At the DFT (PBEsol) level, A15 V₃Au (space group Pm3̄n) shows a density of states within about 0.4 eV of the Fermi energy of 1.397 states/eV per atom.

According to DFT-LDA, cubic TiTcPdAl (space group F4̄3m) (remark: doubtful: the average over energy may be far from the value at the Fermi level itself, and can even change the other way) has a density of states within about 0.4 eV of the Fermi energy of 0.299 states/eV per atom.

According to DFT-LDA, monoclinic ZrSnS₂TeSe (space group Pm) (periodic 1/1 multilayer) has a density of states within about 0.4 eV of the Fermi energy of 0.244 states/eV per atom.

At the vdW-DF3-opt1 level, trigonal Y₂Pt₂NiPdIn₂ (space group P3m1) (periodic 1/1 multilayer) shows a density of states within about 0.4 eV of the Fermi energy of 0.565 states/eV per atom.

At the DFT (PBEsol) level, tetragonal CdHgS₂ (space group P4/nmm) (periodic 4/4 multilayer) shows a density of states within about 0.4 eV of the Fermi energy of 0.323 states/eV per atom.

According to r2SCAN meta-GGA, orthorhombic MgAu₃ (space group Pmmn) has a density of states within about 0.4 eV of the Fermi energy of 0.279 states/eV per atom.

According to OFR2, BaCaAu6Ga2 (space group P4mm) (1 + 1 superlattice) has a density of states within about 0.4 eV of the Fermi energy of 0.412 states/eV per atom.

At the DFT (PBEsol) level, LaYMnRh2 (space group Pmmn) (2 + 2 superlattice) shows a density of states within about 0.4 eV of the Fermi energy of 0.837 states/eV per atom, a spin polarization near the Fermi level of -25.16 % and a maximum local spin moment of 3.420 μB.

At the DFT (PBEsol) level, monoclinic CrTi₂HfC₂N₂ (space group Cm) (periodic 2/2 multilayer) shows a density of states within about 0.4 eV of the Fermi energy of 0.354 states/eV per atom, a spin polarization near the Fermi level of 5.08 % and a maximum local spin moment of 1.880 μB.

According to DFT (PBEsol), tetragonal Pd₂AlCu (space group P4/mmm) (periodic 1/1 multilayer) has a density of states within about 0.4 eV of the Fermi energy of 0.204 states/eV per atom.

According to SCAN+rVV10, Zr2CuAsP (space group P3m1) (2 + 2 superlattice) has a density of states within about 0.4 eV of the Fermi energy of 0.408 states/eV per atom.

According to DFT (PBEsol), tetragonal SrLaAu₄Sn₄ (space group P4/nmm) (periodic 2/2 multilayer) has a density of states within about 0.4 eV of the Fermi energy of 0.397 states/eV per atom.

At the DFT (PBEsol) level, tetragonal LaYCo₂Bi₄ (space group P4mm) (periodic 1/1 multilayer) shows a density of states within about 0.4 eV of the Fermi energy of 0.650 states/eV per atom, a spin polarization near the Fermi level of -10.84 % and a maximum local spin moment of 0.926 μB.

According to DFT (PBEsol), orthorhombic Pd₄Ag₂ZnHg (space group Pmma) (periodic 2/2 multilayer) has a density of states within about 0.4 eV of the Fermi energy of 0.272 states/eV per atom.

At the HSE06 hybrid DFT level, orthorhombic NiRuAl₃ (space group Cmme) (periodic 2/2 multilayer) shows a density of states within about 0.4 eV of the Fermi energy of 0.277 states/eV per atom.

At the vdW-DF2 level, rhombohedral V₂Ru₃Ge₂ (space group R3m) shows a density of states within about 0.4 eV of the Fermi energy of 0.331 states/eV per atom.

According to DFT (PBEsol), Ta4Nb2Mo3W3 (space group R-3m) (2 + 2 superlattice) has a density of states within about 0.4 eV of the Fermi energy of 0.741 states/eV per atom.

At the r2SCAN meta-GGA level, hexagonal Hf₂Ru₂SiGe (space group P6̄m2) (periodic 2/2 multilayer) shows a density of states within about 0.4 eV of the Fermi energy of 0.599 states/eV per atom.

At the HSEsol level, tetragonal Mn₂CoRhZn₄ (space group P4/mmm) (periodic 1/1 multilayer) shows a density of states within about 0.4 eV of the Fermi energy of 0.283 states/eV per atom, a spin polarization near the Fermi level of -23.81 % and a maximum local spin moment of 4.205 μB.

According to r2SCAN meta-GGA, VPdIr2Pt2 (space group C2/m) (1 + 1 superlattice) has a density of states within about 0.4 eV of the Fermi energy of 1.146 states/eV per atom.

At the r2SCAN meta-GGA level, cubic Laves phase lanthanum dialuminide (space group Fd3̄m) shows a density of states within about 0.4 eV of the Fermi energy of 0.523 states/eV per atom, a modulus of rigidity (Hill average) of 49.52 GPa, a VRH Young's modulus of 120.4 GPa, a second-order elastic constant C11 of 148.0 GPa, a second-order elastic constant C12 of 31.92 GPa and a second-order elastic constant C44 of 44.54 GPa. In the lab, it shows a C11 of 144 GPa.

According to WC, NiTi (space group P21/m) has a density of states within about 0.4 eV of the Fermi energy of 0.908 states/eV per atom.

According to HSE06 hybrid DFT, tetragonal Zr₂TaAu (space group P4/mmm) has a density of states within about 0.4 eV of the Fermi energy of 0.772 states/eV per atom.

According to AM05, monoclinic MgCdScN (space group P2/m) (periodic 1/1 multilayer) has a density of states within about 0.4 eV of the Fermi energy of 0.752 states/eV per atom.

At the r2SCAN meta-GGA level, Ca2PdIrIn (space group Pmmn) (2 + 2 superlattice) shows a density of states within about 0.4 eV of the Fermi energy of 0.437 states/eV per atom.

At the WC level, orthorhombic Co₂ZrSiGe (space group Cmmm) (periodic 1/1 multilayer) shows a density of states within about 0.4 eV of the Fermi energy of 0.675 states/eV per atom.

According to DFT (PBEsol), tetragonal Rh₆IrPt (space group P4/mmm) (periodic 1/1 multilayer) has a density of states within about 0.4 eV of the Fermi energy of 1.336 states/eV per atom.

At the revTPSS level, Sr2Pd4ZnGe3 (space group P-4m2) shows a density of states within about 0.4 eV of the Fermi energy of 0.523 states/eV per atom.

At the BEEF-vdW level, orthorhombic HfNb₂ (space group Cmcm) shows a density of states within about 0.4 eV of the Fermi energy of 1.357 states/eV per atom.

According to r2SCAN-L, Y6ZnCdN2 (space group Pmma) (2 + 2 superlattice) has a density of states within about 0.4 eV of the Fermi energy of 0.918 states/eV per atom.

At the SCAN level, D022 niobium trialuminide shows a density of states within about 0.4 eV of the Fermi energy of 0.156 states/eV per atom.

According to vdW-DF-C09, L10 TaIr has a density of states within about 0.4 eV of the Fermi energy of 0.750 states/eV per atom.